DFT results

- Ti2RuCoSi2 (010) in Pmn21, 12.2 Å film: HISS density of electronic states g(E) within roughly 0.2 eV on either side of the Fermi level 0.400 states/eV per atom